Simulation summary

a free-standing (101) film of 6 cation layers cut from tetragonal (P42/nmc) HfO2, indexed on a 3.6 × 3.6 × 5.2 Å cell, bare, doped with 2 Lu for Hf and 1 O vacancy per 45 Å² cell, dopants in the outermost cation layer by one-shot HSE06 on r2SCAN+rVV10 orbitals and geometries (remark: the same calculation in r2SCAN+rVV10 missed its lab check; the doped film is only metastable; includes the doped film's leaving its phase with the dopants in the middle) → segregation energy from the film's middle (negative if favorable) 0.01 eV per Lu